hydroxylated m-HfO2(001) slab with 7.6 bridge-bonded OH per nm² of surface, surface O atom (bonded to 2 Hf, and to Mo of the adsorbate; 0.1 Å below the adsorbate-free surface's top heavy atom; O-Hf 2.05 to 2.14 Å, O-adsorbate Mo 2.00 Å; one of 2 alike) beside the adsorbed product of the step O-H* + O-MoO2Cl* → (O)2MoO2* + HCl (earlier: MoO2Cl2 binds at O-H and loses Cl as HCl), coverage 0.95 per nm² / r2SCAN on r2SCAN+rVV10 geometries (remark: the product may have lower forms) / ground-state Bader charge of O -1.21 e / atoms-in-molecules (AIM) charge on O with the core vacancy present and its charge counted -0.77 e / difference between the highest and lowest initial-state O 1s shifts of like atoms 0.26 eV
baddeleyite (ZrO2), Ca_Zr-Cl_O pair, charge -1, on the O site with 3 Zr at 2.05 to 2.16 Å / r²SCAN / Bader charge on a single O atom at 2.2 Å from the defect centre, the lower of 2 distinct values there -1.35 e / Bader charge on a single O atom at 2.2 Å from the defect centre, the higher of 2 distinct values there -1.29 e / q_Bader(O) for one atom 2.3 Å from the defect center -1.34 e / q_Bader(O) for one atom 2.6 Å from the defect center -1.29 e / q_Bader(Zr) for one atom 2.8 Å from the defect center 2.58 e / q_Bader(Zr) for one atom 2.9 Å from the defect center 2.59 e
A-type La2O3, Zr_La defect, charge -1 / r²SCAN / mean Bader charge per atom for 3 O atoms lying 2.1 Å from the defect center -1.40 e / mean Bader charge per atom for 2 O atoms lying 2.2 Å from the defect center -1.38 e / mean Bader charge per atom for 2 O atoms lying 3.4 Å from the defect center -1.42 e / mean Bader charge per atom for 4 La atoms lying 3.5 Å from the defect center 1.99 e / q_Bader(La) for one atom 3.8 Å from the defect center 2.06 e / mean Bader charge per atom for 2 La atoms lying 3.9 Å from the defect center 2.10 e
α-quartz SiO2, Ga_Si-Mg_Si pair, charge -1 / r²SCAN / Bader charge on a single O atom at 3.1 Å from the defect centre, the higher of 2 distinct values there -1.48 e / q_Bader(Si) for one atom 3.5 Å from the defect center 3.25 e / q_Bader(O) for one atom 3.5 Å from the defect center -1.64 e / q_Bader(Si) for one atom 3.8 Å from the defect center 3.25 e / mean Bader charge per atom for 2 Si atoms lying 3.9 Å from the defect center 3.25 e / q_Bader(Si) for one atom 4.6 Å from the defect center 3.24 e
hydroxylated β-Ga2O3(010) surface with 5.8 terminal and 5.8 bridging OH groups per nm², surface O atom (bonded to H and Ga, and to Ga of the adsorbate; 0.3 Å below the adsorbate-free surface's top heavy atom) beside the adsorbed product of the step O-GaEt2* + O3 → O-GaEt(CH2CH2-OOOH)* (earlier: GaEt3 binds at O-H and loses Et as C2H6), coverage 0.73 per nm² / r2SCAN on r2SCAN+rVV10 geometries (remark: the product may have lower forms) / ground-state Bader charge of O -1.29 e / atoms-in-molecules (AIM) charge on O with the core vacancy present and its charge counted -0.82 e